According to r2SCAN+rVV10, one In atom on free-standing monolayer 1T-SnS2 with one S vacancy in the upper face (remark: this method missed its lab check) has an energy relative to bulk In (at its deepest site) of -0.01 eV and an energy relative to an adatom on the pristine sheet (at its deepest site) of -0.38 eV.